DFT results

Task: estimate the r2SCAN+D3(BJ) result for Sn3S2Se4 (P-3m1) (+4.5% biaxial strain in the (0001) plane, other dimensions held).
Answer: calculated electronic band gap 0.87 eV

Task: estimate the r2SCAN result for La3CoSb (Pm-3m).
Answer: volume 29.3 Å^3/atom

Q: What does optPBE-vdW give for ordered Hf0.25Ti0.75Sn2 (P422)?
A: The density of states within about 0.4 eV of the Fermi energy is 0.748 states/eV per atom.

Q: What does HSE06 give for AgHg2BS4 (I-4)?
A: The calculated electronic band gap is 1.31 eV.

Q: What does MACE-MPA-0 (machine-learned potential) give for Cr8Al3B (P422)?
A: The Voigt–Reuss–Hill shear modulus is 58.64 GPa, the Young's modulus E in the Hill approximation is 155.9 GPa, the elastic constant C11 is 226.8 GPa, the elastic constant C12 is 179.5 GPa, the elastic constant C13 is 94.02 GPa and the elastic constant C33 is 207.8 GPa.

Q: What does optB88-vdW give for WPt2SSe5 (P3m1)?
A: The density of states within about 0.2 eV of the Fermi energy is 0.176 states/eV per atom.

Q: What does LDA give for SiGeCl4 (Pmn21) (+2% biaxial strain in the (100) plane)?
A: The lowest zone-center optical phonon frequency (negative if imaginary) is 14.79 cm⁻¹.

Q: What does r2SCAN give for KHCl2 (R-3m)?
A: The a-axis length is 4.871 Å, the unit-cell parameter c is 17.95 Å, the density ρ is 1.499 g/cm³ and the average nearest-neighbor distance is 1.954 Å.

Task: estimate the PBEsol result for SrInAlGe2 (P3m1).
Answer: elastic constant C33 82.83 GPa, elastic constant C44 25.17 GPa, direction-averaged Drude plasma frequency 2.064 eV, Drude plasma energy ħω_p along the c axis 1.515 eV, bulk resistivity × MFP, directional mean 67.49 10⁻¹⁶ Ω m² and resistivity–mean free path product in the basal plane 57.38 10⁻¹⁶ Ω m²

Q: What does vdW-DF3-opt1 give for ordered Al0.5Ga0.5OCl (Pmm2) (remark: without LO-TO splitting)?
A: The maximum zone-center phonon frequency (no LO-TO splitting) is 756 cm⁻¹.

Q: What does LDA give for AgNiCu2 (Pmm2)?
A: The density of states within about 0.2 eV of the Fermi energy is 0.464 states/eV per atom and the mean magnitude of the group velocity on the Fermi surface is 5.253 10⁵ m/s.

Task: estimate the LDA result for TaRe3S4Se4 (P3m1) (remark: doubtful: it includes the strain energy of another functional's geometry).
Answer: ΔH_f -0.41 eV/atom

Task: estimate the PBEsol result for VCuPd2 (I-4m2).
Answer: volume 13.4 Å^3/atom

Task: estimate the SevenNet-0 (machine-learned potential) result for Ca5MgS6 (C2/m).
Answer: volume 22.5 Å^3/atom

Task: estimate the revTPSS result for TaRuO4 (Cmmm) (remark: doubtful: it includes the strain energy of another functional's geometry).
Answer: ΔH_f -1.83 eV/atom

Q: What does PET-OMat-S (machine-learned potential) give for V4AlZn5 (P1) (remark: doubtful: the cell and its end members may not have kept one structure)?
A: The excess enthalpy over a mechanical mixture of C2/m V2Al3 and C2/m V2Zn3 is 4.087 meV atom⁻¹.

Q: What does PET-OMat-S (machine-learned potential) give for TiFeMo (Imma)?
A: The lowest zone-center optical phonon frequency (negative if imaginary) is 94.58 cm⁻¹.

Q: What does PBEsol give for Ta3Ir4Cu (Pmmm)?
A: The ΔH_f is -0.44 eV/atom.

Task: estimate the HSE06 result for Zr6NiGa2 (P-62m) (remark: without LO-TO splitting).
Answer: maximum zone-center phonon frequency (no LO-TO splitting) 222 cm⁻¹

Task: estimate the LDA result for CrAu2Pd (P4/mmm).
Answer: net magnetic moment μ 1.03 μ_B/atom

Task: estimate the r2SCAN+D3(BJ) result for ordered Hg0.2Mg0.8S0.2Te0.8 (R3m).
Answer: conduction-band effective mass 0.15 m_0

Task: estimate the PBEsol result for ordered RbCuTe0.5Se0.5 (Amm2).
Answer: conduction-band effective mass 0.32 m_0

Task: estimate the MACE-MPA-0 (machine-learned potential) result for LaCo2Ga (R-3m) (remark: doubtful: it relaxed to a cell whose proportions differ from the given one's by over 8%).
Answer: bulk elastic modulus 85 GPa

Task: estimate the PBEsol result for BaPbTe2 (R3m).
Answer: elastic constant C13 27.55 GPa, elastic constant C33 66.17 GPa, elastic constant C44 26.09 GPa, Hill-averaged Poisson ratio 0.296, longitudinal wave velocity of the polycrystalline aggregate 2.997 km/s and shear sound speed (polycrystalline) 1.614 km/s